{"formula": "reaction Rh(C2H4)2(Cp)* + O* → Rh(cyclo[CCHCHCHCH])(C2H4)2* + OH* on Rh(111)", "xc": "r²SCAN+rVV10//rev-vdW-DF2", "remark": "this method puts whole depositions too far uphill; the slab's lower magnetic state isn't used", "ΔE of reaction with adsorbates at infinite separation [eV]": -1.67}
{"formula": "HfSiO4 with an amorphous structure", "case": "reaction Si-O + H2 → Si-H + H-O of one molecule with one Si-O bond, mean over 3 typical bonds", "xc": "r²SCAN on r²SCAN+rVV10 geometries", "remark": "the same calculation in r2SCAN+rVV10 missed its lab check on reaction energies; a learned potential made the glass; the search is unsure in glasses with a metal; at some sites the attacked bond doesn't fully break", "overall reaction energy from the free gas molecule and guest-free glass to the product (negative if downhill) [eV]": 1.62}
{"formula": "otherwise H-covered Ge (001)-2×1 surface with −3.0% in-plane lattice strain", "case": "reaction Cl* + H* → HCl(g) (recombinative desorption) with one atom from each of two neighbouring top atoms that aren't dimerised (GeH-Cl and GeH-H), 2.41 nm² cell", "xc": "rev-vdW-DF2//r²SCAN+rVV10", "remark": "not checked against measurements", "energy of reaction to the separated products [eV]": 0.45, "pre-desorption reaction energy (to adsorbed products) [eV]": 0.31, "desorption energy E_des (gaseous product) [eV]": 0.14}
{"formula": "Si0.5Ge0.5(100) 2×1 with a single H bonded to each dimer atom", "case": "etch step H(g) → H (on its neighbour Ge), with the surface's Ge-Ge parted (the first reaction of H• near the Ge-Ge back bond of (*Ge)2GeH2; once the site has reacted with 1 H2), 1.22 nm² cell", "xc": "RPBE//r²SCAN+rVV10", "remark": "not checked against measurements; one random arrangement of the alloy", "energy of reaction, separated reactants to product [eV]": -0.81}
{"formula": "reaction TiCpCl2* + AlH(CH3)2Cl* → TiHCpCl2* + Al(CH3)2Cl* on Al-terminated γ-TiAl(110)", "xc": "r²SCAN+rVV10//rev-vdW-DF2", "remark": "this method puts whole depositions too far uphill; the energy of spin polarization is rev-vdW-DF2's; a bond is so stretched that an adsorbate may be little more than its pieces; the slab's lower magnetic state isn't used", "ΔE of reaction with adsorbates at infinite separation [eV]": -0.19}
{"formula": "Ta(NH)Cl* → TaNCl* + H* on the N-terminated ε-TaN(10-11) surface", "xc": "RPBE//rev-vdW-DF2", "remark": "this method puts whole depositions too far uphill", "ΔE of reaction with adsorbates at infinite separation [eV]": -0.52}
{"formula": "surface reaction Cp_ad → cyclo[CCHCHCHCH]_ad + H_ad on NiSi(111) terminated by Ni and Si", "xc": "r²SCAN+rVV10//rev-vdW-DF2", "remark": "not checked against measurements", "ΔE of reaction with adsorbates at infinite separation [eV]": 0.31}
{"formula": "transformation of surface-bound Mo(NH2)Cl4 into surface-bound Mo(HCl)(NH)Cl3 on the Mo/N-terminated (001) facet of β-phase Mo2N", "xc": "rev-vdW-DF2", "remark": "this method puts whole depositions too far uphill", "ΔE of reaction with adsorbates at infinite separation [eV]": 1.33}